First-principles data

Task: estimate the a thermal average over PBEsol's bands (fitted to HSE06's) result for Li1 Se2 Sm1 (R-3m) (carriers: both).
Answer: n-type conductivity effective mass from HSE06 bands 0.412 m_0 and hole conductivity effective mass (HSE06 bands) 0.673 m_0